Calculated properties

Formula & Case & Functional & Remark & Result \\
\hline
gas-phase reaction WF6 + Si(OH)(OSiH3)3 → W(OH)F5 + SiF(OSiH3)3 & second reactant: a molecular model of a lone silanol; surface modeled: silica & PW6B95-D3(BJ)//ωB97X-D3(BJ) & not checked against measurements; a lower saddle may exist & activation enthalpy at 298 K (from separated reactants, singlet path) 47.6 kJ/mol \\
gas-phase reaction MoO2(acac)2 + SiH(NH2)3 → MoH(O)2(acac) + Si(NH2)3(OC(CH3)(CHC(O)(CH3))) & second reactant: a molecular model of a hydride on nitride; surface modeled: silicon nitride; acac: acetylacetonate & PW6B95-D3(BJ)//ωB97X-D3(BJ) (ωB97X-V for some structures) & not checked against measurements; part of the path wasn't followed, so the barrier may be higher & activation enthalpy at 298 K (from separated reactants, singlet path) 100.3 kJ/mol \\
the gas-phase oxidative addition Cu(acac) + H2O → CuH(acac)(OH) & acac: acetylacetonate & PBE0-D3(BJ)//ωB97X-D3(BJ) & the same calculation in ωB97M-V missed its lab check on activation energies & activation enthalpy at 298 K (from separated reactants, singlet path) 94.8 kJ/mol \\
gas-phase oxidative addition Mo(EtCp)2 + CH3OH → MoH(CH3O)(EtCp)2 & - & ωB97M-V//ωB97X-D3(BJ) & this method missed its lab check on activation energies & activation enthalpy at 298 K (from separated reactants, singlet path) 54.8 kJ/mol \\
bimolecular gas-phase exchange MoO$_2$F$_2$ + BCl$_3$ → MoO$_2$ClF + BCl$_2$F & - & PW6B95-D3(BJ)//ωB97X-D3(BJ) & not checked against measurements & activation enthalpy at 298 K (from separated reactants, singlet path) 12.8 kJ/mol \\
the gas-phase protolysis AlH(CH3)Cl + H2 → AlH2Cl + CH4 & - & CCSD(T)//ωB97X-D3(BJ) & the same calculation in ωB97M-V missed its lab check on activation energies & activation enthalpy at 298 K (from separated reactants, singlet path) 129.6 kJ/mol \\
the gas-phase protolysis WHBr4 + H2 → WH2Br3 + HBr & - & r²SCAN-D4//ωB97X-D3(BJ) (ωB97X-V for some structures) & the same calculation in ωB97M-V missed its lab check on activation energies; the saddle lies below the separated products; strong spin-orbit coupling is left out & activation enthalpy at 298 K (from separated reactants, doublet path) 77.9 kJ/mol \\
the gas-phase silylation SnCl2 + SiHCl3 → Sn(SiCl3)Cl + HCl & - & CCSD(T)//ωB97X-D3(BJ) & not checked against measurements; its basis overbinds saddles with such heavy atoms, so the barrier is probably too low & activation enthalpy at 298 K (from separated reactants, singlet path) 139.1 kJ/mol \\
the gas-phase ligand exchange TaBr5 + GeH4 → TaHBr4 + GeH3Br & - & PW6B95-D3(BJ)//ωB97X-D3(BJ) & not checked against measurements & activation enthalpy at 298 K (from separated reactants, singlet path) 73.2 kJ/mol \\
reaction VCl$_4$(g) + SiH$_2$Cl$_2$(g) → V(SiHCl$_2$)Cl$_3$(g) + HCl(g) & - & ωB97M-V//ωB97X-D3(BJ) & not checked against measurements; spin-contaminated & activation enthalpy at 298 K (from separated reactants, doublet path) 157.4 kJ/mol \\
bimolecular gas-phase exchange InCl$_3$ + GeH$_4$ → InHCl$_2$ + GeH$_3$Cl & - & CCSD(T)//ωB97X-D3(BJ) & not checked against measurements; its basis overbinds saddles with such heavy atoms, so the barrier is probably too low & activation enthalpy at 298 K (from separated reactants, singlet path) 83.9 kJ/mol \\
bimolecular gas-phase exchange HfF$_4$ + SiH(CH$_3$)$_3$ → HfHF$_3$ + SiF(CH$_3$)$_3$ & - & CCSD(T)//ωB97X-D3(BJ) & not checked against measurements; its basis overbinds saddles with such heavy atoms, so the barrier is probably too low & activation enthalpy at 298 K (from separated reactants, singlet path) 75.0 kJ/mol \\
Nb(OH)Cl4 + H2O → Nb(OH)2Cl3 + HCl (gas-phase protonolysis) & - & PW6B95-D3(BJ)//ωB97X-D3(BJ) & the same calculation in ωB97M-V missed its lab check on activation energies & activation enthalpy at 298 K (from separated reactants, singlet path) 7.5 kJ/mol \\
gas-phase reaction SiBr$_3$OH + H$_2$O → SiBr$_2$(OH)$_2$ + HBr & - & PBE0-D3(BJ)//ωB97X-D3(BJ) & the same calculation in ωB97M-V missed its lab check on activation energies; part of the path wasn't followed, so the barrier may be higher & activation enthalpy at 298 K (from separated reactants, singlet path) 50.2 kJ/mol \\
abstraction SiH$_2$I$_2$(g) + CF$_3$(g) → SiHI$_2$(g) + CHF$_3$(g) & - & PBE0-D3(BJ)//ωB97X-D3(BJ) & the same calculation in ωB97M-V missed its lab check on activation energies & activation enthalpy at 298 K (from separated reactants, doublet path) 0.0 kJ/mol \\
gas-phase reaction Rh(CH$_2$CHCH$_2$)(CO)$_2$ + HBr → RhBr(CO)$_2$ + CH$_3$CHCH$_2$ & - & PBE0-D3(BJ)//ωB97X-D3(BJ) & the same calculation in ωB97M-V missed its lab check on activation energies & activation enthalpy at 298 K (from separated reactants, singlet path) 32.1 kJ/mol \\